r2SCAN run on CsKLiGaF₆ (P4/nmm) finished: static dielectric constant = 7.6
HSE06 run on Sr3CdTa2O9 (P-3m1) finished: computed least direct gap = 5.28 eV
r2SCAN run on BaGe(AsO4)2 (C2/m) finished: computed Kane energy of the transition across the least direct gap = 0.76 eV
HSE06 run on BaIrTlH₆ (F-43m) finished: computed band gap = 2.67 eV